Simulation summary

A Cl atom (in Cl2MoO; bonded to Mo, and to Ir of the surface) of the adsorbed product of the step MoO2Cl2 → MoOCl2* + O* on clean Ir(111) surface (0.98 nm⁻² coverage) was studied in r2SCAN+rVV10 (remark: the product may have lower forms), where its Cl–Mo bond length equals 2.34 Å, its adsorbate–surface Cl–Ir bond length equals 2.50 Å and its height along the surface normal, measured from the adsorbate-free slab's topmost heavy atom equals 2.6 Å.

Within r2SCAN+rVV10, a Cl atom (bonded to Mo; accepting an H bond from O; one of 4 alike) of intact adsorbed MoOCl4 on hydroxylated anatase TiO2(001) surface (4.7 terminal OH/nm²) (0.78 nm⁻² coverage) (remark: the real surface's full reconstruction is left out) is found to have a Cl–Mo bond length of 2.32 Å, an acceptor···H separation in the H bond accepted from O–H of 2.57 Å and a height along the surface normal, measured from the adsorbate-free slab's topmost heavy atom of 1.7 Å.

Within r2SCAN+rVV10, a Cl atom (in Cl2MoO2; bonded to Mo; one of 2 alike) of reacted MoO2Cl2 (split into Cl2MoO (on O) and O (on Si)) on Si(111), with one OH on each top Si atom (coverage 0.87 per nm²) (remark: an idealized termination; other products may be lower) is found to have a Cl–Mo bond length of 2.32 Å and a height along the surface normal, measured from the adsorbate-free slab's topmost heavy atom of 2.6 Å.